Simulation summary

When orthorhombic TiRu₂NiAl₂ [Cmmm] is calculated with GGA-PBEsol, the N(E) within ~0.2 eV of E_F is 0.225 states/eV per atom, the modulus of rigidity (Hill average) is 115.0 GPa, the polycrystalline Young's modulus (Hill) is 291.7 GPa, the VRH Poisson's ratio is 0.269, the longitudinal sound velocity v_l (polycrystalline) is 6.874 km/s and the transverse wave speed c_T in a polycrystalline solid is 3.867 km/s. We ran HSE12+SOC on AlCu [Cmcm] (on the lattice of SnCu) and found that its N(E) within ~0.2 eV of E_F is 0.355 states/eV per atom and its ⟨v_F⟩ is 11.78 10⁵ m/s. When trigonal HfV₃C₂N₂ [P3m1] (in the unit cell of HfTa₃C₂N₂) is calculated with r2SCAN-L, the N(E) within ~0.2 eV of E_F is 0.560 states/eV per atom, the spin polarization near the Fermi level is 39.81 % and the maximum atom-resolved spin moment is 1.071 Bohr magnetons. When LaNiO2 [P4/mmm] (-1.6% biaxial strain in the (001) plane) is calculated with HSE06 hybrid DFT, the N(E) within ~0.2 eV of E_F is 0.077 states/eV per atom, the spin polarization near the Fermi level is 65.85 % and the maximum atom-resolved spin moment is 0.975 Bohr magnetons. When tetragonal Mg₂Pt [I4/mcm] is calculated with N12-SX (remark: doubtful), the N(E) within ~0.2 eV of E_F is 0.134 states/eV per atom. When AgInSn2 [Pmm2] is calculated with LAK (remark: doubtful), the N(E) within ~0.2 eV of E_F is 0.351 states/eV per atom. When MgRuSn [Pmmm] (on the lattice of MgRuGa) is calculated with r2SCAN meta-GGA, the N(E) within ~0.2 eV of E_F is 0.364 states/eV per atom and the ⟨v_F⟩ is 8.092 10⁵ m/s. We ran GGA-PBEsol on tetragonal RuCu₄ [I4/mmm] and found that its N(E) within ~0.2 eV of E_F is 0.678 states/eV per atom, its modulus of rigidity (Hill average) is 66.38 GPa, its polycrystalline Young's modulus (Hill) is 179.0 GPa, its single-crystal elastic constant C11 is 287.4 GPa, its single-crystal elastic constant C12 is 149.1 GPa and its single-crystal elastic constant C13 is 168.4 GPa. When tetragonal Al₄PN₂Sb [P4̄m2] is calculated with PBEsol+D3(BJ), the N(E) within ~0.2 eV of E_F is 0.217 states/eV per atom. When cubic CuCoP [F4̄3m] is calculated with HSE06 hybrid DFT (remark: doubtful: a missing or small moment may come from starting with too little spin, or none), the N(E) within ~0.2 eV of E_F is 0.594 states/eV per atom and the ⟨v_F⟩ is 6.094 10⁵ m/s. When tetragonal HfSb₂ [P4/nmm] (strained +4.5% in shear between [110] and [001]) is calculated with HISS+SOC, the N(E) within ~0.2 eV of E_F is 0.271 states/eV per atom, the E(ε) − E(0) is 4.233 meV/atom and the tangential stress is 1.381 GPa. We ran optB88-vdW on tetragonal TaNbMo₃ [I4mm] and found that its N(E) within ~0.2 eV of E_F is 0.528 states/eV per atom.